Formula; Symmetry; System; Method; Result; experimental value
Bi1 Li2 Nb1 O6; R3, rhombohedral; -; GGA-PBE; ΔE_f -1.90 eV per atom; -
Cu1 Hf1 Sb3 Ti1; Pmm2, orthorhombic; Cu_i[0], 24-atom cell, from the pure elements; SevenNet-0 (machine-learned potential); E_form 0.45 eV; -
ordered Hf0.5Ti0.5Si2(110); F222, orthorhombic; 6.3 Å film; GGA-PBEsol; specific surface energy 2.37 J m⁻²; -
Ge2 Ni1 Pd1; Pmc2_1, orthorhombic; -; GGA-PBEsol; "cell length a 3.457 Å; lattice parameter b 6.009 Å; c lattice constant 5.565 Å; ρ 8.916 g/cm3; mean nearest-neighbor separation 2.392 Å; shortest interatomic distance 2.364 Å"; -
NbTi3O8; Cmmm; -; GGA-PBEsol; ΔE_f -3.02 eV per atom; -
Al1 Co1 Ni1 Ti1(110); P4mm, tetragonal; 4.2 Å film; GGA-PBE; specific surface energy 1.59 J m⁻²; -
Co1 Cu1(11-20); P-6m2, hexagonal; 6.2 Å film; GGA-PBE; "mean nearest-neighbor separation 2.392 Å; distance between the top and bottom atomic planes of the slab 4.989 Å; shortest interatomic distance 2.307 Å"; -
hcp zinc(11-20); P6_3/mmc, hexagonal; 9.2 Å film; LDA; calculated electronic band gap 0.00 eV; bulk Zn (P63/mmc): band gap 0 eV (a metal, no gap)